Simulation summary

Task: estimate the r²SCAN+SOC result for silicon-site arsenic (As_Si) in Zr₃SiC (Cmcm) (with 25% arsenic).
Answer: electronic density of states near the Fermi level (within about 0.4 eV) 0.518 states/eV per atom

Task: estimate the HSE result for a neutral silver-on-gold antisite (Ag_Au) in Au-Ag compound AuAg₂ (I4₁/amd) (calculated in a cell of 24 atoms).
Answer: electronic density of states near the Fermi level (within about 0.4 eV) 0.257 states/eV per atom

Q: What does r²SCAN give for the zirconium niobium tantalum germanide ZrNb₄TaGe₄ (P4/m) (remark: doubtful: the average over energy may be far from the value at the Fermi level itself, and can even change the other way)?
A: The electronic density of states near the Fermi level (within about 0.4 eV) is 0.485 states/eV per atom.

Task: estimate the r²SCAN+SOC result for Mg4Ag4Zn7Ga (C2) (far pair).
Answer: electronic density of states near the Fermi level (within about 0.4 eV) 0.280 states/eV per atom

Task: estimate the HSE result for a neutral vacancy on the indium sublattice (V_In) in La-Pd-In compound LaPd₃In₂ (P6₃/mmc) (calculated in a cell of 36 atoms).
Answer: electronic density of states near the Fermi level (within about 0.4 eV) 0.450 states/eV per atom

Q: What does r²SCAN give for YbCdGe (P31m)?
A: The electronic density of states near the Fermi level (within about 0.4 eV) is 0.108 states/eV per atom.

Task: estimate the r²SCAN result for nitrogen-site boron (B_N) in zirconium molybdenum nitride ZrMo₂N₃ (P6₃/mcm) (with 16.7% boron).
Answer: electronic density of states near the Fermi level (within about 0.4 eV) 0.334 states/eV per atom

Q: What does vdW-DF2 give for a neutral zinc-on-yttrium antisite (Zn_Y) (site 3 of 3) in Y-Ir-Zn compound Y₅IrZn₄ (P4/mmm) (calculated in a cell of 40 atoms)?
A: The electronic density of states near the Fermi level (within about 0.4 eV) is 0.785 states/eV per atom.

Task: estimate the GGA-PBEsol result for a neutral copper-on-magnesium antisite (Cu_Mg) in Mg-La-Cu-Zn compound MgLa₂Cu₃Zn₄ (P-4m2) (calculated in a cell of 40 atoms).
Answer: electronic density of states near the Fermi level (within about 0.4 eV) 0.684 states/eV per atom

Q: What does HSE give for tin-site zinc (Zn_Sn) in Mg-Ga-Sn compound Mg₉GaSn₂ (P4/mmm) (site fraction 1/8)?
A: The electronic density of states near the Fermi level (within about 0.4 eV) is 0.328 states/eV per atom.

Task: estimate the r²SCAN result for tellurium-site iodine (I_Te) in Pd₇GaAs₂Te₂ (I4/mmm) (site fraction 1/4).
Answer: electronic density of states near the Fermi level (within about 0.4 eV) 0.348 states/eV per atom

Task: estimate the SOGGA11 result for gallium-site mercury (Hg_Ga) (next to 5 Ga, 1 Sn and 6 Ti) in Ti-Ga-Sn compound Ti₄Ga₅Sn (P4/m) (site fraction 1/15).
Answer: electronic density of states near the Fermi level (within about 0.4 eV) 0.570 states/eV per atom